Computed values

Within PBEsol, NiZnGa2 (P-3m1, #164) (at 2 GPa) is found to have a computed bandgap of 0.0 eV.
InGa2Al3N6 (Cm, #8) (-1.5% uniaxial strain along [100]) was studied in GW (G₀W₀@PBEsol), where its computed bandgap equals 3.7 eV.
Within LDA, GaAl2Sb3 (Imm2, #44) is found to have a computed bandgap of 0.5 eV.
Within PBE, WRh (P4/mmm) is found to have a computed bandgap of 0.0 eV. As measured, WRh (phase not stated) has a band gap of 0 eV (a metal, no gap).
Within PBE, Be3ZnO4 (Amm2) (+2.25% uniaxial strain along [010], other dimensions held) is found to have a computed bandgap of 3.5 eV.
Pd3Ir (C2/c, #15) was studied in r2SCAN, where its computed bandgap equals 0.0 eV.
Within PW91, Ti6BSi2 (P-62m, #189) (+3% shear strain between [1-100] and [0001]) is found to have a computed bandgap of 0.0 eV.
Within PBEsol, In2AlN3 (P3m1, #156) is found to have a computed bandgap of 0.3 eV.
Within GW (G₀W₀@LDA), calcium chloride (P4_2/mnm, #136) is found to have a computed bandgap of 8.1 eV. In experiments on CaCl2 (Pnnm), the band gap is 10.5 eV (single crystal, XPS and quantum yield).
Within r2SCAN, Pt8Bi2Te (P4/mmm) is found to have a computed bandgap of 0.0 eV.
zinc-blende AlAs (F-43m) (+1.5% uniaxial strain along [111], other dimensions held) was studied in r2SCAN+D3(BJ), where its computed bandgap equals 1.8 eV. Experimentally, unstrained AlAs (F-43m) has a band gap of 2.2 eV (298 K).
wurtzite cadmium oxide (P6_3mc, #186) was studied in rev-vdW-DF2, where its computed bandgap equals 0.0 eV. Experimentally, CdO (Fm-3m) has an optical gap of 2.3 eV (direct).
A sheet of TiSSe was studied in WC, where its computed bandgap equals 0.4 eV.
antifluorite rubidium sulfide (Fm-3m, #225) was studied in GW (G₀W₀@PBE), where its computed bandgap equals 3.5 eV.
Within GW (G₀W₀@PBE), ScInGaN3 (P3m1, #156) is found to have a computed bandgap of 2.5 eV.
Within PBEsol, InAlAsSb (Pmm2, #25) is found to have a computed bandgap of 0.2 eV.
Within PBE0@PBE, AgAuI2 (P3m1, #156) is found to have a computed bandgap of 2.3 eV.
CsRbI2 (P4/mmm, #123) was studied in HSE06, where its computed bandgap equals 4.6 eV.
Sr3O2S (P-3m1) was studied in GW (G₀W₀@LDA), where its computed bandgap equals 4.1 eV.
Within r2SCAN, OsGe (P2_13, #198) is found to have a computed bandgap of 0.4 eV.
BaCuF2Cl2 (R-3m, #166) was studied in PW91+U, where its computed bandgap equals 0.0 eV.
Within LDA, WPF (P-6m2, #187) (at 3 GPa) is found to have a computed bandgap of 0.0 eV.
SnGe3Te4 (Cm, #8) was studied in AM05, where its computed bandgap equals 0.3 eV.
Within PBE, YHF2 (P4/mmm, #123) is found to have a computed bandgap of 4.1 eV.